Calculated properties

PET-OMat-S (machine-learned potential) predicts that RbNaMg2Bi2 [P4mm] (remark: without LO-TO splitting) has an ω_max(Γ) of 235 cm-1.
SevenNet-l3i5 (machine-learned potential) predicts that NbV2 [Fd-3m] (remark: without LO-TO splitting) has an ω_max(Γ) of 313 cm-1.
PET-OMat-S (machine-learned potential) predicts that Ni2Ge [P63/mmc] (under biaxial strain of -0.5% in the (11-20) plane) (remark: without LO-TO splitting) has an ω_max(Γ) of 293 cm-1.
vdW-DF2 gives SrHfV2O8 [C2/m] (remark: without LO-TO splitting) an ω_max(Γ) of 915 cm-1.